{"compound": "Ir(111) (clean surface)", "system": "surface Ir atom (bonded to 9 Ir, and to C of the adsorbate; 0.1 Å above the adsorbate-free surface's top heavy atom; one of 2 alike) beside reacted CH2 (split into CH (on Ir) and H (on Ir)), coverage 0.98 per nm²", "method": "r²SCAN ΔSCF on r²SCAN+rVV10 geometries", "remark": "other products may be lower", "core-level Ir 4f7/2 binding energy (from the Fermi level, calibrated to one measured line) [eV]": 60.58, "core-level Ir 4f7/2 binding-energy shift (relative to the substrate's own line) [eV]": -0.23, "initial-state part of the Ir 4f7/2 shift (relative to the substrate's own line) [eV]": -0.30, "final-state (screening) part of the Ir 4f7/2 shift (relative to the substrate's own line) [eV]": 0.07}